Computed values

[r2SCAN on r2SCAN+rVV10 geometries] a free-standing (111) film of 6 cation layers cut from monoclinic (P21/c) Hf0.5Zr0.5O2, Hf and Zr in alternate planes, bare, doped with 2 Y for Hf and 1 O vacancy per 49 Å² cell, dopants in the middle layers (remark: not checked against measurements): dopant solution energy (bixbyite Y2O3 consumed, monoclinic HfO2 formed) = 0.689 eV per Y, absolute change in vacuum-level offset upon doping = 0.25 eV